First-principles data

- hexagonal Al$_3$Y in P6$_3$/mmc, no. 194, $\mathrm{Y_{i}}$ defect: r2SCAN (remark: this method missed its lab check on diffusion in compounds; a lower path may exist) migration barrier counted from the lowest metastable state on its path (along c) 1.38 eV